First-principles data

| Crystal | System | Method | Remark | Result |
|---|---|---|---|---|
| monoclinic HfO2 | Lu–La complex (Lu_Hf–La_Hf), charge -1, spin 1/2, about C1 symmetry, nucleus: Lu with 7 O at 2.13 to 2.47 Å, part of the defect, 2.14 Å from the atom with the most spin | hybrid DFT (HSE06) | this charge is never the stable one | net spin on the atom (in its Voronoi cell) -0.005 electrons; net s spin on the atom (in its PAW sphere) -0.002 electrons; net p spin on the atom (in its PAW sphere) -0.001 electrons; net d spin on the atom (in its PAW sphere) -0.009 electrons; net f spin on the atom (in its PAW sphere) 0.005 electrons |
| 4H-SiC | Mg–Al complex (Mg_Si–Al_Si), 4H polytype, charge 0, spin 3/2, on the hexagonal site of Si and the quasi-cubic site of Si, about Cs symmetry, nucleus: C with 3 Si at 1.86 Å and 1 Mg at 2.13 Å, 3.42 Å from the atom with the most spin, mean of 2 alike | r2SCAN on HSE06 geometries | - | net spin on the atom (in its Voronoi cell) 0.400 electrons |